PbGeSi3 in R3m by PET-OMat-S (machine-learned potential) (remark: without LO-TO splitting) => highest Γ-point phonon frequency 450 cm⁻¹
orthorhombic ZrGaInAl in Pmmm by PET-MAD-S 1.6 (machine-learned potential) (remark: doubtful: it relaxed to a cell whose proportions differ from the given one's by over 8%; without LO-TO splitting) => highest Γ-point phonon frequency 281 cm⁻¹
SrLiAs in P63/mmc by optB88-vdW (remark: without LO-TO splitting) => highest Γ-point phonon frequency 392 cm⁻¹
bismuthinite (Bi2S3) in Pnma by r²SCAN+D3(BJ) (remark: without LO-TO splitting) => highest Γ-point phonon frequency 307 cm⁻¹
monoclinic CaSnAs2O8 in C2/m, using the CaSnP2O8 cell parameters by MACE-MPA-0 (machine-learned potential) (remark: without LO-TO splitting) => highest Γ-point phonon frequency 920 cm⁻¹
trigonal BaPdBiO6 in P312 by DFT-r2SCAN (remark: without LO-TO splitting) => highest Γ-point phonon frequency 599 cm⁻¹
tetragonal Rh4NiAu in P4/mmm by MACE-MPA-0 (machine-learned potential) (remark: without LO-TO splitting) => highest Γ-point phonon frequency 214 cm⁻¹
Nb2Pd in Fmmm, -1% biaxial strain in the (100) plane by PET-MAD-S 1.6 (machine-learned potential) (remark: without LO-TO splitting) => highest Γ-point phonon frequency 225 cm⁻¹
NbRhSn in F-43m by DFT-HSE06 (remark: without LO-TO splitting) => highest Γ-point phonon frequency 227 cm⁻¹
full-Heusler MnCo2Al, (001) plane strained biaxially by +1.6%, remaining dimensions unchanged by DFT-PBEsol (remark: without LO-TO splitting) => highest Γ-point phonon frequency 343 cm⁻¹
CuSc2InN in P4/mmm by N12 (remark: without LO-TO splitting) => highest Γ-point phonon frequency 427 cm⁻¹
tetragonal ordered In0.4Al0.6N in I-4m2, using the In2Ga3N5 cell parameters by DFT-r2SCAN (remark: without LO-TO splitting) => highest Γ-point phonon frequency 729 cm⁻¹
tetragonal Zr6WPt in I4/mmm, using the Nb6WPt cell parameters by DFT-HSE06 (remark: without LO-TO splitting) => highest Γ-point phonon frequency 252 cm⁻¹
tetragonal LaY4Cu in P4/mmm by DFT-HSE06 (remark: without LO-TO splitting) => highest Γ-point phonon frequency 136 cm⁻¹
rhombohedral Ta2CoAl3 in R-3m by DFT-PBEsol (remark: without LO-TO splitting) => highest Γ-point phonon frequency 552 cm⁻¹
InAl3Sb4 in Pmm2, +0.8% uniaxial strain along [100] by DFT-PBEsol (remark: without LO-TO splitting) => highest Γ-point phonon frequency 322 cm⁻¹